Q: What does vdW-DF-cx give for tetragonal Sr4Li3AgTe4F4 (I-42m) (remark: doubtful: it includes the strain energy of another functional's geometry)?
A: The energy of mixing from SrLiTeF and SrAgTeF in the P4/nmm structure is -3.472 meV/atom.

Q: What does PBEsol give for Sr4LiAg3Te4F4 (I-42m)?
A: The energy of mixing from SrLiTeF and SrAgTeF in the P4/nmm structure is -5.227 meV/atom.